DFT results

Formula & Case & Method & Remark & d_TS(Si–C), reacting atoms [Å] & d_TS(Ga–O), reacting atoms [Å] & d_TS(Si–O), reacting atoms [Å] & d_TS(Ga–C), reacting atoms [Å] \\
\hline
OH-terminated amorphous HfO2 (6.7 OH nm⁻²) & reaction O-[C3H9Si]* + GaMe3 → O-GaMe2* + [C3H9Si]Me (GaMe3 = trimethylgallium) at a full inhibitor layer of (dimethylamino)trimethylsilane (bound by SiMe3(NMe2) + H* → SiC3H9* + C2H7N; 2.5 per nm²), supercell area of 1.19 nm² & r²SCAN+rVV10 & one patch of a glass that a learned potential made & 2.25 & 1.98 & 1.93 & 2.13 \\